compound  symmetry  case  method  change in volume [%]
Ba1 Hf1 O6 Ti2  R32  pressure: 6 GPa  PBEsol  -3.559
Ge6 Si5 Ta1  P$\bar{4}$m2  pressure: 6 GPa  PBEsol  -6.290
O2 Ru1  P4$_{2}$/mnm  pressure: 4.5 GPa  PBE  -1.706
MgZnO2  P3m1  at 15 GPa  PBE  -9.611